Calculated properties

- MeCHO adsorbed on Si(100)-(2×1), with one OH and one H on each dimer, and every OH on the same side of the row, coverage 0.85 per nm², intact: HSE06-D3//r2SCAN+rVV10 (remark: not checked against measurements; at best metastable, as a reacted form is lower in r2SCAN+rVV10) binding energy to the surface (negative if bound) -0.59 eV
- RuOF on Zn-precovered Ru(0001) (13.8 Zn/nm²), simulation cell of 1.02 nm² in the surface plane: RPBE//rev-vdW-DF2 (remark: the same calculation in rev-vdW-DF2 missed its lab check on clean surfaces) ΔE_ads (negative for stable adsorption) -4.39 eV, ΔΔE_ads vs. clean surface (positive = weaker binding) -0.45 eV
- TiCl4 adsorbed on a bare amorphous Al2O3 slab, undissociated, 0.90 molecules/nm²: r2SCAN+rVV10 (remark: not checked against measurements; one small patch, and a learned potential made the glass; at best metastable, as a reacted form is lower in r2SCAN+rVV10) binding energy to the surface (negative if bound) -2.50 eV
- atomic F adsorbed on amorphous SiO2 with 4.1 F per nm², adsorbate density 0.69 nm^-2: HSE06-D3//r2SCAN+rVV10 (remark: not checked against measurements; one small patch, and a learned potential made the glass; the surface is metastable, as it has a lower form; a bond of the surface opens) binding energy to the surface (negative if bound) -1.44 eV, adsorption energy referenced to half a gas-phase F2 molecule -0.67 eV
- Hf(NMe2)4 adsorbed on fluorinated monoclinic HfO2(-111), with 18.3 F per nm², undissociated, 0.76 molecules/nm²: r2SCAN+rVV10 (remark: not checked against measurements; the surface is metastable, as it has a lower form; a bond of the surface opens) binding energy to the surface (negative if bound) -2.54 eV
- SiCl2/Mo(110): rev-vdW-DF2 (remark: this method missed its lab check) ΔE_ads (negative for stable adsorption) -3.06 eV, formation energy relative to HCl(g), SiH4(g) and H2(g) -3.26 eV
- HCl adsorbate on a clean IrO2(110) substrate, undissociated, 0.83 molecules/nm²: rev-vdW-DF2 (remark: the same calculation in r2SCAN+rVV10 missed its lab check; the search probably missed a loosely bound state; distant slab atoms move, so it may depend on the cell's size; the thin slab distorts; at best metastable, as a reacted form is lower in r2SCAN+rVV10; a bond of the surface opens) binding energy to the surface (negative if bound) 2.66 eV
- SiMe3(NMe2) adsorbed on amorphous InGaZnO4 with 6.9 OH per nm², coverage 0.86 per nm², intact: RPBE-D3//r2SCAN+rVV10 (remark: not checked against measurements; one small patch, and a learned potential made the glass; the surface is metastable, as it has a lower form) binding energy to the surface (negative if bound) -1.02 eV
- AlEt3 adsorbed on bare Cu2O(111), undissociated, 0.81 molecules/nm²: r2SCAN+rVV10 (remark: not checked against measurements; distant slab atoms move, so it may depend on the cell's size; counts from the monomer, though the vapour can be largely dimers; the surface is metastable, as it has a lower form; at best metastable, as a reacted form is lower in r2SCAN+rVV10) binding energy to the surface (negative if bound) -2.97 eV
- H2 adsorbed on hydroxylated bixbyite In2O3(111), with 3.4 bridging OH per nm², coverage 0.56 per nm², intact: RPBE-D3//r2SCAN+rVV10 (remark: not checked against measurements) binding energy to the surface (negative if bound) -0.08 eV
- F adatom on Si-terminated NiSi2(111): RPBE//rev-vdW-DF2 (remark: the same calculation in rev-vdW-DF2 missed its lab check) ΔE_ads (negative for stable adsorption) -5.01 eV, formation energy with HF(g) and H2(g) as reference states -1.33 eV
- acetylacetone (enol) adsorbed on fluorinated wurtzite ZnO(10-10), with 11.9 F per nm², undissociated, 0.75 molecules/nm²: ωB97M-V//r2SCAN+rVV10 (remark: not checked against measurements; the surface is metastable, as it has a lower form; at best metastable, as a reacted form is lower in r2SCAN+rVV10; a bond of the surface opens) binding energy to the surface (negative if bound) -1.31 eV
- ZnF2/W(110): r2SCAN+rVV10//rev-vdW-DF2 (remark: the same calculation in rev-vdW-DF2 missed its lab check; an adsorbate has partly split; some starts fell apart, so it may be short-lived) ΔE_ads (negative for stable adsorption) -2.94 eV, ΔE_f (vs. Zn(s), HF(g), H2(g)) -2.36 eV
- (hexafluoroacetylacetonato)(vinyltrimethylsilane)copper adsorbed on bare Cu(111), coverage 0.67 per nm², intact: rev-vdW-DF2 (remark: the same calculation in r2SCAN+rVV10 missed its lab check; partly dissociated, with a bond stretched by over 18%) binding energy to the surface (negative if bound) -1.20 eV
- tBuOH adsorbed on Ir(111), with a quarter layer of O in fcc hollows (2×2), undissociated, 0.98 molecules/nm²: rev-vdW-DF2 (remark: not checked against measurements) binding energy to the surface (negative if bound) -0.97 eV
- BuNH2 adsorbed on β-Si3N4(0001) with 6.0 F and 6.0 NH per nm², undissociated, 0.67 molecules/nm²: r2SCAN+rVV10 (remark: not checked against measurements) binding energy to the surface (negative if bound) -0.62 eV
- ZnMe2 adsorbed on TiN(111), with a full layer of NH in the places of the next N, undissociated, 1.08 molecules/nm²: vdW-DF2 (remark: not checked against measurements; an idealized termination) binding energy to the surface (negative if bound) -0.37 eV
- H2 adsorbed on Rh(111) precovered with 1.3 acac per nm², 1.57 nm² cell, acac: acetylacetonate: r2SCAN+rVV10//rev-vdW-DF2 (remark: the same calculation in rev-vdW-DF2 missed its lab check on clean surfaces; it may split as it lands; the slab's lower magnetic state isn't used) ΔE_ads (negative for stable adsorption) -0.64 eV
- SiMe3(OEt) adsorbed on bare θ-TaN(0001), ending in Ta, coverage 1.12 per nm², intact: rev-vdW-DF2 (remark: the same calculation in r2SCAN+rVV10 missed its lab check; the surface is metastable, as it has a lower form; at best metastable, as a reacted form is lower in r2SCAN+rVV10) binding energy to the surface (negative if bound) -0.83 eV
- SiF2I2 adsorbed on Ni-terminated δ-Ni2Si(100) (axes b < a < c): RPBE//rev-vdW-DF2 (remark: the same calculation in rev-vdW-DF2 missed its lab check) ΔE_ads (negative for stable adsorption) -0.44 eV, formation energy referenced to gas-phase HF, SiH4, HI and H2 -3.81 eV
- MoI4* on the Si-terminated hexagonal MoSi2(10-11) surface: optB88-vdW//rev-vdW-DF2 (remark: the same calculation in rev-vdW-DF2 missed its lab check; the surface itself rearranges) ΔE_ads (negative for stable adsorption) -3.42 eV, ΔE_f (vs. Mo(s), HI(g), H2(g)) -4.69 eV
- surface-bound Al(CH3)ClF on aluminum-terminated RuAl(100): rev-vdW-DF2 (remark: this method missed its lab check) ΔE_ads (negative for stable adsorption) -2.32 eV, ΔE_f (vs. Al(s), CH4(g), HCl(g), HF(g), H2(g)) -4.11 eV
- HfCl4 on the bare (001) surface of TiSi2 in the C54 structure, undissociated, 0.64 molecules/nm²: RPA@PBEsol//r2SCAN+rVV10 (remark: not checked against measurements; partly dissociated, with a bond stretched by over 18%; the thin slab distorts; the surface is metastable, as it has a lower form) binding energy to the surface (negative if bound) -3.22 eV